Calculated properties

* triclinic Ca2LaMoO6 (P-1, triclinic): r2SCAN+U effective electron mass along a direction 7° from [010] 1.6 m_e, electron effective mass at 7° from the c axis 3.8 m_e, electron effective mass perpendicular to the bc plane 9.4 m_e
* tetragonal YCu2Ga2 (P4/nmm, tetragonal): r2SCAN ΔHf -0.49 eV atom⁻¹
* tetragonal CuTaF6 (I4/m, tetragonal): r2SCAN shifted to the HSE06 gap direct absorption edge (α = 1 μm⁻¹) 2.87 eV, calculated onset energy in excess of the band gap Eg 0.00 eV, direct absorption edge (α = 10 μm⁻¹) 2.87 eV, direct contribution to the absorption coefficient at 589 nm 0.00 per μm, maximum theoretical PV efficiency for a 0.5-micrometer-thick absorber (direct absorption only) 5.4 %
* monoclinic NiV(PO4)2 (P2_1/m, monoclinic): r2SCAN+U first-order pressure coefficient of the electronic gap 10.9 meV/GPa, calculated dE_g/d ln V -0.77 eV, calculated aV (lowest direct gap) -0.45 eV, logarithmic volume derivative of the magnetic moment 0.04, bulk modulus (K) 70.3 GPa
* Cu4IBr2Cl (I-42m): r2SCAN shifted to the HSE06 gap refractive index n (λ → ∞) 2.14, ε∞ 4.57, index of refraction n for 589 nm light 2.26, long-wavelength refractive-index anisotropy 0.006, birefringence at a wavelength of 589 nm 0.010, direct absorption edge (α = 1 μm⁻¹) 2.38 eV
* orthorhombic Ba3CeSe7 (Imm2, orthorhombic): r2SCAN+rVV10 Vzz at the Ce nucleus -4.66 ×10²¹ V/m², asymmetry parameter η of the Ce EFG tensor 0.28
* monoclinic Ag3TcCl7 (Cm, monoclinic): r2SCAN+rVV10 largest spin magnetic moment in an atom-centered sphere 1.98 Bohr magnetons
* hexagonal LaRu3Ga2 (P6/mmm, hexagonal): r2SCAN CIELAB lightness 79, colour parameter a* 2, CIELAB yellow-blue coordinate b* 4, CIELAB chroma 5